formula & space group & case & method & remark & result \\
\hline
AgCu9 & Cmmm & (100) surface, 3.6 Å film & PBEsol & doubtful: the k-mesh, or the interpolation on it, may be too coarse & density of states within about 0.2 eV of the Fermi level 0.381 states/eV per atom \\
CsReF$_{6}$ & R-3, rhombohedral & (11-20) face, slab thickness = 12.1 Å & HSE06 & - & net magnetic moment 0.2 μB per atom \\